When PbF2 (phase not stated) is measured, the band gap is 5.8 eV (300 K). HSE06, changed by as much as spin-orbit coupling changes PBE's gives α-plumbous fluoride in Pnma (gap: HSE06, wavelength: 589, thickness: 500) a calculated band gap with SOC of 5.21 eV.
HSE06, changed by as much as spin-orbit coupling changes PBE's predicts that CsLiPtSe3 in P21/m (gap: HSE06, wavelength: 589, thickness: 500) has a calculated band gap with SOC of 1.25 eV.
HSE06, changed by as much as spin-orbit coupling changes PBE's predicts that Mg3Be2Te5 in Cmc21 (gap: HSE06, wavelength: 589, thickness: 500) has a calculated band gap with SOC of 3.18 eV.
HSEsol gives RbLuHfO4 in P21/c a calculated band gap with SOC of 5.90 eV and an energy above the convex hull of competing phases of 20 meV atom⁻¹.
HSE06 predicts that triclinic Sr2Hf2Ta2O11 in P-1 has a calculated band gap with SOC of 5.01 eV and an energy above the convex hull of competing phases of 28 meV atom⁻¹.